Relaxed structures from a DFT study of Al on Ga's site at the Ga core of the 90° Shockley partial in GaAs (F-43m)

They can include metastable forms and reference structures, such as a clean host or a free molecule. Learned potentials proposed many of the starting structures, and made any amorphous part.

The defect in the dipole's cell (AlAs288Ga287, charge -2), relaxed in r2SCAN:
576
Lattice="19.6274 -19.6999 0.0151 21.968 19.6999 -0.0305 0 0 16.0337" pbc="T T T"
Ga 22.72 -15.994 0.009
As 22.622 -13.537 0.009
Ga 17.995 -12.713 0.011
As 10.973 -10.264 0.017
As 17.965 -10.253 0.01
As 24.878 -10.232 0.005
Ga 20.284 -9.436 0.01
As 20.316 -6.981 0.014
As 27.2 -6.984 0.007
Ga 22.632 -6.154 0.012
Ga 29.503 -6.185 0.02
Ga 8.594 -6.117 0.015
Ga 15.698 -6.144 0.004
As 8.501 -3.66 0.015
As 15.825 -3.687 0.002
As 22.742 -3.702 0.019
As 29.542 -3.744 0.011
Ga 3.812 -2.864 0.01
Ga 18.187 -2.873 0.01
Ga 25.056 -2.863 0.007
As 18.521 -0.429 0.01
As 25.311 -0.42 0.033
Ga 1.117 0.416 0.019
Ga 20.843 0.416 -0.001
As 28.127 2.817 0.011
As 35.438 2.821 -0.009
As 21.14 2.865 0.008
As 14.357 3 -0.003
Ga 16.642 3.747 0.007
Ga 23.477 3.696 0.008
Ga 37.744 3.706 -0.019
As 30.589 6.071 0.014
As 16.712 6.181 0.007
As 23.584 6.156 0.004
Ga 32.921 6.939 -0.011
Ga 19.007 6.988 0.002
Ga 25.915 6.974 0.008
As 12.132 9.418 -0.014
As 19.025 9.434 -0.001
As 25.946 9.437 -0.002
Ga 14.431 10.21 0.019
Ga 21.322 10.262 -0.008
Ga 28.273 10.257 0.004
As 14.405 12.644 0.048
As 21.283 12.717 -0.018
As 28.246 12.723 -0.011
Ga 16.687 13.469 -0.019
Ga 23.584 13.543 -0.017
Ga 18.852 16.797 -0.027
As 3.456 -0.414 0.077
Ga 7.902 0.401 0.051
Ga 30.539 3.563 0.054
Ga 31.845 -3.012 0.155
Ga 13.884 0.618 0.279
As 32.357 -0.62 0.584
Ga 11.643 0.61 1.32
As 34.669 -0.601 1.715
Ga 12.175 -6.054 1.945
As 12.238 -3.57 1.857
As 28.689 -0.453 1.947
As 10.967 2.933 1.902
As 16.981 -16.818 2.003
Ga 19.282 -15.986 2.012
As 19.168 -13.533 2.012
As 26.045 -13.502 1.991
Ga 14.459 -12.753 2.011
Ga 21.473 -12.713 2.011
As 14.46 -10.268 2.008
As 21.438 -10.259 2.011
As 28.306 -10.252 1.993
Ga 30.617 -9.499 2.003
Ga 9.813 -9.395 2.024
Ga 16.794 -9.438 2.016
Ga 23.74 -9.428 2.012
As 30.605 -7.077 2.006
As 16.833 -6.97 2.024
As 23.767 -6.979 2.014
As 9.826 -6.9 2.014
Ga 19.17 -6.157 2.021
Ga 26.074 -6.163 2.008
As 5.028 -3.669 2.022
As 19.291 -3.698 2.032
As 26.158 -3.712 2.008
Ga 35.097 -3.008 1.977
Ga 21.627 -2.863 2.023
Ga 28.465 -2.911 2.012
Ga 14.682 -2.811 1.986
As 21.888 -0.412 2.041
Ga 17.495 0.405 2.044
Ga 24.216 0.431 2.017
Ga 39.298 0.43 1.969
As 4.237 2.873 1.999
As 17.715 2.862 2.012
As 24.616 2.873 2.018
Ga 34.135 3.556 1.989
Ga 20.021 3.692 2.016
Ga 26.998 3.676 2.014
Ga 6.49 3.758 1.962
Ga 13.211 3.822 1.976
As 20.13 6.149 2.008
As 27.077 6.147 2.016
As 34.09 6.064 1.986
As 13.269 6.24 2.005
Ga 29.432 6.93 2.025
Ga 8.702 7.019 1.95
Ga 15.576 6.981 2.011
Ga 22.439 6.982 2.008
As 15.584 9.415 2.017
As 22.474 9.442 2
As 29.461 9.424 2.007
Ga 17.873 10.239 2.003
Ga 24.788 10.271 2.001
As 17.835 12.684 1.994
As 24.762 12.733 1.991
Ga 20.119 13.521 1.988
Ga 27.08 13.57 1.996
As 20.014 15.972 1.973
Ga 22.29 16.815 1.974
As 21.979 19.272 1.984
Ga 32.891 -6.291 2.091
Ga 7.347 -2.789 2.062
As 15.204 -0.402 2.069
Ga 4.652 0.425 2.065
As 31.686 2.748 2.102
As 32.851 -3.865 2.179
As 7.036 -0.335 2.202
Ga 30.966 0.367 2.336
As 11.753 -0.362 3.644
Ga 35.712 0.401 3.823
Ga 11.188 -2.751 3.918
As 38.101 -0.43 3.901
Ga 27.64 0.386 3.947
Ga 9.854 3.807 3.931
As 9.845 6.237 3.947
As 20.439 -16.823 4.015
Ga 22.729 -15.993 4.021
As 15.672 -13.546 4.01
As 22.617 -13.542 4.016
Ga 17.994 -12.72 4.013
Ga 24.908 -12.717 4.011
As 10.977 -10.267 4.022
As 17.968 -10.261 4.015
As 24.865 -10.272 4.013
Ga 27.16 -9.47 4.004
Ga 13.299 -9.393 4.004
Ga 20.288 -9.44 4.016
As 20.326 -6.984 4.018
As 27.157 -7.04 4.012
As 13.319 -6.902 3.985
Ga 29.467 -6.325 4.01
Ga 22.641 -6.152 4.017
Ga 15.675 -6.113 4.027
Ga 8.672 -6.002 4.025
As 29.45 -3.915 3.998
As 36.237 -3.763 3.996
As 22.756 -3.698 4.02
As 15.769 -3.647 4.041
As 8.698 -3.493 4.031
Ga 3.789 -2.877 4.015
Ga 18.152 -2.854 4.035
Ga 25.074 -2.872 4.013
As 3.451 -0.421 4.018
As 25.326 -0.419 4.013
Ga 1.135 0.421 3.996
As 28.137 2.822 4.038
As 35.412 2.848 3.974
As 14.283 2.869 3.965
As 21.145 2.87 4.025
As 7.571 3.001 3.992
Ga 16.581 3.676 4.01
Ga 23.48 3.706 4.019
Ga 37.744 3.693 3.967
As 16.684 6.129 4.011
As 23.592 6.169 4.014
Ga 32.932 6.935 3.999
Ga 12.137 7.021 4.007
Ga 18.984 6.956 4.01
Ga 25.924 6.994 4.013
As 12.129 9.446 4.011
As 19.014 9.409 4.003
As 25.967 9.464 4.005
Ga 14.441 10.195 4.026
Ga 21.311 10.247 4.004
Ga 28.301 10.299 4.003
As 21.276 12.702 3.993
As 28.306 12.785 3.995
Ga 16.688 13.488 4
Ga 23.575 13.531 3.993
As 23.462 15.986 3.981
Ga 18.854 16.818 3.963
As 18.486 -0.41 4.105
Ga 14.051 0.395 4.057
Ga 20.823 0.42 4.071
Ga 30.563 3.592 4.105
As 30.59 6.087 4.056
As 14.425 12.62 4.051
Ga 31.667 -3.047 4.185
Ga 8.072 0.613 4.29
As 31.143 -0.643 4.67
Ga 10.306 0.603 5.335
As 28.883 -0.613 5.798
As 34.811 -0.473 5.875
Ga 39.253 0.416 5.923
As 10.938 2.926 5.912
As 16.956 -16.826 6.008
Ga 19.266 -15.998 6.017
As 19.159 -13.541 6.021
As 26.043 -13.5 6.029
Ga 14.502 -12.707 6.015
Ga 21.467 -12.721 6.022
As 21.432 -10.265 6.023
As 28.309 -10.254 6.008
As 14.482 -10.237 6.005
Ga 30.612 -9.475 6.032
Ga 9.815 -9.395 6.026
Ga 16.813 -9.425 6.018
Ga 23.734 -9.436 6.017
As 16.853 -6.965 6.016
As 23.759 -6.988 6.023
As 30.603 -7.049 6.038
As 9.825 -6.902 6.027
Ga 19.188 -6.152 6.023
Ga 26.067 -6.191 6.022
Ga 12.171 -6.054 6.01
As 5.001 -3.699 6.012
As 19.317 -3.698 6.023
As 26.135 -3.746 6.026
As 12.224 -3.567 6.011
Ga 28.441 -3.016 5.995
Ga 21.657 -2.864 6.03
Ga 35.08 -2.937 5.982
Ga 7.306 -2.81 6.014
As 21.979 -0.416 6.044
Ga 24.305 0.432 6.04
As 4.232 2.879 6.015
As 17.691 2.862 6.025
As 24.619 2.881 6.028
Ga 13.229 3.717 5.978
Ga 20.011 3.686 6.024
Ga 26.982 3.69 6.019
Ga 34.227 3.675 6.017
Ga 6.495 3.76 6.022
As 20.122 6.146 6.019
As 34.151 6.145 6.001
As 13.255 6.165 5.997
As 27.076 6.157 6.02
Ga 8.707 7.009 5.969
Ga 15.558 6.95 6.014
Ga 22.435 6.975 6.017
Ga 29.421 6.97 6.035
As 15.58 9.387 6.022
As 22.469 9.434 6.01
As 29.455 9.449 6.014
Ga 17.87 10.221 6.004
Ga 24.784 10.259 6.009
As 17.842 12.666 5.992
As 24.752 12.717 5.998
Ga 20.118 13.528 5.992
Ga 27.067 13.546 5.994
As 20.013 15.985 5.972
Ga 22.292 16.826 5.981
As 21.982 19.286 5.963
Ga 32.903 -6.293 6.062
As 32.871 -3.865 6.11
Ga 14.635 -2.783 6.068
As 6.752 -0.399 6.094
Ga 4.473 0.416 6.056
Ga 17.308 0.418 6.099
As 31.904 2.809 6.109
As 14.917 -0.332 6.213
Ga 32.556 0.409 6.338
As 10.194 -0.387 7.643
Ga 10.811 -2.775 7.917
Ga 35.917 0.369 7.878
Ga 9.868 3.776 7.931
As 20.428 -16.825 8.025
Ga 22.718 -15.994 8.028
As 15.677 -13.535 8.023
As 22.622 -13.536 8.027
Ga 17.997 -12.712 8.028
Ga 24.904 -12.672 8.021
As 10.98 -10.252 8.033
As 17.969 -10.25 8.027
As 24.879 -10.23 8.023
Ga 13.312 -9.416 8.014
Ga 20.29 -9.431 8.028
Ga 27.183 -9.426 8.013
As 20.328 -6.973 8.032
As 27.205 -6.981 8.027
As 13.354 -6.942 7.992
Ga 29.512 -6.19 8.042
Ga 8.594 -6.116 8.033
Ga 15.703 -6.139 8.023
Ga 22.648 -6.146 8.032
As 36.24 -3.794 7.967
As 8.501 -3.659 8.034
As 15.832 -3.683 8.021
As 22.776 -3.688 8.036
As 29.562 -3.74 8.04
Ga 3.81 -2.864 8.028
Ga 18.194 -2.868 8.033
Ga 25.106 -2.86 8.04
As 18.538 -0.424 8.035
As 25.515 -0.418 7.977
As 38.228 -0.437 7.957
Ga 1.109 0.416 8.035
Ga 20.866 0.416 8.035
Ga 27.922 0.402 7.986
As 35.44 2.817 8.004
As 7.625 2.882 8.003
As 21.145 2.868 8.03
As 28.19 2.852 7.998
As 14.356 3.003 8.016
Ga 23.482 3.699 8.034
Ga 37.745 3.702 7.996
Ga 16.639 3.752 8.027
As 30.601 6.107 8.028
As 9.838 6.21 7.968
As 16.709 6.185 8.026
As 23.585 6.158 8.025
Ga 12.135 6.988 7.998
Ga 19.003 6.992 8.021
Ga 25.918 6.969 8.029
Ga 32.938 6.955 8.008
As 12.13 9.418 8.011
As 19.023 9.438 8.016
As 25.948 9.434 8.017
Ga 14.437 10.187 8.023
Ga 21.32 10.265 8.011
Ga 28.273 10.258 8.023
As 14.417 12.614 8.042
As 21.281 12.719 8.001
As 28.246 12.724 8.008
Ga 16.689 13.465 7.989
Ga 23.582 13.545 8.002
As 23.475 16 7.989
Ga 18.856 16.799 7.977
As 3.45 -0.414 8.093
Ga 7.903 0.399 8.078
Ga 30.594 3.619 8.069
Ga 31.88 -3.026 8.166
Ga 13.88 0.622 8.296
As 32.445 -0.637 8.57
Ga 11.639 0.617 9.32
As 34.707 -0.624 9.749
As 12.238 -3.568 9.872
As 10.965 2.936 9.917
As 16.976 -16.82 10.022
Ga 19.278 -15.987 10.03
As 19.168 -13.532 10.029
As 26.044 -13.5 10.009
Ga 14.469 -12.744 10.029
Ga 21.474 -12.71 10.029
As 14.468 -10.26 10.025
As 21.443 -10.255 10.029
As 28.304 -10.25 10.014
Ga 30.61 -9.486 10.027
Ga 9.816 -9.392 10.043
Ga 16.801 -9.431 10.034
Ga 23.746 -9.42 10.031
As 30.599 -7.062 10.042
As 16.843 -6.963 10.041
As 23.781 -6.969 10.034
As 9.827 -6.898 10.032
Ga 12.176 -6.051 9.961
Ga 19.182 -6.149 10.038
Ga 26.089 -6.146 10.033
As 5.024 -3.67 10.041
As 19.314 -3.69 10.047
As 26.204 -3.693 10.043
Ga 35.123 -3.034 9.987
Ga 21.658 -2.855 10.041
Ga 14.681 -2.809 10.002
As 21.995 -0.409 10.033
As 28.857 -0.441 10.049
Ga 24.374 0.414 10.016
Ga 39.275 0.425 9.983
As 4.235 2.875 10.016
As 17.715 2.867 10.029
As 24.649 2.868 10.026
Ga 34.149 3.574 10.007
Ga 20.021 3.697 10.034
Ga 27.031 3.652 10.046
Ga 6.489 3.759 9.983
Ga 13.208 3.823 9.993
As 27.093 6.13 10.025
As 34.105 6.078 10.003
As 13.268 6.241 10.023
As 20.128 6.153 10.025
Ga 8.702 7.02 9.97
Ga 15.574 6.985 10.03
Ga 22.439 6.984 10.027
As 15.581 9.418 10.037
As 22.472 9.443 10.018
As 29.463 9.428 10.025
Ga 17.869 10.242 10.02
Ga 24.788 10.27 10.018
As 17.83 12.688 10.011
As 24.76 12.732 10.009
Ga 20.114 13.525 10.005
Ga 27.078 13.569 10.015
As 20.006 15.977 9.988
Ga 22.283 16.817 9.991
As 21.964 19.274 9.997
Ga 32.906 -6.34 10.08
As 32.903 -3.937 10.147
Ga 28.525 -2.891 10.068
Ga 7.342 -2.787 10.079
As 15.207 -0.399 10.079
Ga 4.646 0.425 10.081
Ga 17.496 0.41 10.058
As 31.721 2.797 10.104
Ga 29.441 6.935 10.05
As 7.025 -0.335 10.22
Ga 31.189 0.393 10.345
As 11.753 -0.36 11.648
Ga 11.186 -2.751 11.932
As 38.093 -0.431 11.93
Ga 35.699 0.393 11.872
Ga 9.844 3.802 11.944
As 20.437 -16.823 12.033
Ga 22.728 -15.991 12.038
As 15.672 -13.549 12.029
As 22.62 -13.539 12.034
Ga 17.993 -12.721 12.032
Ga 24.911 -12.709 12.029
As 10.98 -10.265 12.04
As 17.971 -10.26 12.032
As 24.872 -10.262 12.032
Ga 13.301 -9.39 12.021
Ga 20.291 -9.437 12.034
Ga 27.167 -9.448 12.023
As 20.334 -6.98 12.036
As 27.173 -7.014 12.038
As 13.322 -6.9 12.001
Ga 29.471 -6.24 12.043
Ga 15.678 -6.11 12.041
Ga 22.65 -6.143 12.037
Ga 8.671 -6.001 12.042
As 36.236 -3.768 12.027
As 22.781 -3.691 12.038
As 8.696 -3.492 12.047
Ga 3.783 -2.875 12.032
Ga 18.159 -2.851 12.043
As 3.445 -0.42 12.034
As 25.431 -0.416 12.046
Ga 1.126 0.421 12.011
As 35.404 2.844 11.998
As 14.282 2.869 11.98
As 21.156 2.868 12.031
As 7.567 2.987 12.006
Ga 16.579 3.682 12.026
Ga 23.496 3.694 12.032
Ga 37.736 3.688 11.989
As 16.682 6.136 12.031
As 9.845 6.235 11.964
As 23.598 6.16 12.024
Ga 32.936 6.938 12.018
Ga 12.135 7.025 12.023
Ga 18.982 6.96 12.027
Ga 25.932 6.982 12.025
As 12.128 9.45 12.029
As 19.011 9.413 12.021
As 25.97 9.455 12.017
Ga 21.308 10.25 12.021
Ga 28.302 10.297 12.022
As 21.271 12.705 12.01
As 28.306 12.784 12.012
Ga 16.683 13.486 12.021
Ga 23.571 13.533 12.009
As 23.456 15.987 11.998
Ga 18.849 16.818 11.985
As 29.52 -3.828 12.069
As 15.774 -3.643 12.053
Ga 31.802 -3.021 12.123
Ga 25.105 -2.857 12.051
As 18.51 -0.408 12.101
Ga 27.802 0.343 12.14
Ga 14.054 0.393 12.066
Ga 20.86 0.416 12.051
As 28.163 2.814 12.07
Ga 30.572 3.587 12.128
As 30.599 6.085 12.075
Ga 14.439 10.199 12.05
As 14.419 12.622 12.076
Ga 8.113 0.592 12.29
As 31.445 -0.684 12.444
Al 10.368 0.603 13.385
Ga 39.253 0.413 13.947
As 10.941 2.936 13.932
As 16.953 -16.828 14.028
Ga 19.264 -15.999 14.035
As 19.159 -13.541 14.039
As 26.044 -13.5 14.045
Ga 14.496 -12.713 14.032
Ga 21.468 -12.718 14.039
As 21.435 -10.262 14.04
As 28.31 -10.25 14.024
As 14.479 -10.242 14.022
Ga 30.61 -9.462 14.046
Ga 9.814 -9.398 14.043
Ga 16.81 -9.428 14.034
Ga 23.738 -9.426 14.033
As 16.85 -6.968 14.03
As 23.768 -6.977 14.043
As 9.825 -6.904 14.043
Ga 19.185 -6.154 14.036
Ga 26.074 -6.154 14.042
Ga 12.171 -6.055 14.025
As 5 -3.699 14.027
As 19.312 -3.7 14.034
As 12.225 -3.567 14.024
Ga 21.651 -2.867 14.037
Ga 35.085 -2.934 14.02
Ga 7.303 -2.804 14.031
Ga 28.464 -2.824 14.038
As 34.849 -0.475 13.952
As 21.966 -0.42 14.042
Ga 24.29 0.421 14.032
As 4.233 2.879 14.03
As 17.694 2.861 14.036
As 24.625 2.872 14.041
Ga 13.234 3.723 13.993
Ga 20.015 3.681 14.031
Ga 26.994 3.689 14.048
Ga 34.204 3.662 14.04
Ga 6.497 3.759 14.032
As 20.124 6.143 14.03
As 34.145 6.134 14.02
As 13.258 6.169 14.011
As 27.076 6.156 14.037
Ga 8.708 7.012 13.983
Ga 15.558 6.96 14.036
Ga 22.439 6.971 14.027
As 22.47 9.431 14.022
As 29.456 9.443 14.033
Ga 17.869 10.224 14.025
Ga 24.785 10.255 14.02
As 17.837 12.668 14.015
As 24.751 12.715 14.011
Ga 20.114 13.53 14.012
Ga 27.067 13.546 14.009
As 20.008 15.987 13.996
Ga 22.288 16.826 14.001
As 21.983 19.286 13.985
As 30.603 -7.036 14.053
Ga 32.9 -6.27 14.091
As 32.872 -3.849 14.137
As 26.18 -3.712 14.057
Ga 14.636 -2.783 14.08
As 28.988 -0.462 14.098
As 6.755 -0.394 14.099
Ga 4.475 0.415 14.071
Ga 17.316 0.416 14.098
As 31.887 2.778 14.132
Ga 29.422 6.96 14.054
As 15.576 9.399 14.05
As 14.921 -0.332 14.221
Ga 32.554 0.372 14.283
As 10.2 -0.392 15.671
Ga 10.813 -2.783 15.935
Ga 27.653 0.359 15.921
Ga 35.948 0.386 15.917
As 20.43 -16.825 16.041
As 15.674 -13.535 16.04
Ga 24.904 -12.674 16.036
Ga 13.305 -9.424 16.03
Ga 27.181 -9.426 16.027
As 13.349 -6.948 16.008
As 36.234 -3.793 16.006
As 38.244 -0.439 15.994
As 7.627 2.883 16.016
Ga 9.869 3.78 15.953
As 9.84 6.212 15.983
Ga 12.139 6.988 16.013
As 23.477 15.998 16.005
